A surface Si atom (bonded to Si and 2 Ge, and to Cl of the adsorbate; 0.6 Å below the adsorbate-free surface's top heavy atom) beside intact adsorbed AlMe2Cl on adsorbate-free (100) surface of Si0.5Ge0.5 with p(2×2)-ordered tilted dimers (coverage 0.82 per nm²) was studied in HSE06 ΔSCF on r2SCAN+rVV10 geometries (remark: its lab check passed, but had no case like this; one random arrangement of the alloy; at best metastable, as a reacted form is lower), where its core-level Si 2p3/2 binding energy (from the vacuum level of the adsorbate-free surface, calibrated to one measured line) equals 104.90 eV and its core-level Si 2p3/2 binding-energy shift (relative to the substrate's own line) equals 0.68 eV.
Within RPBE ΔSCF on r2SCAN+rVV10 geometries, a Si atom (in C2H7NSi; bonded to H and N, and to O and Ir of the surface) of reacted SiH3(NMe2) (split into C2H7NSi (on Ir and O), H (on Ir) and OH (with O from the slab, with no bond to the surface)) on Ir(111), with a quarter layer of O in fcc hollows (2×2) (coverage 0.98 per nm²) (remark: its lab check passed, but had no case like this; other products may be lower) is found to have a core-level Si 2p3/2 binding energy (from the Fermi level, calibrated to one measured line) of 100.29 eV.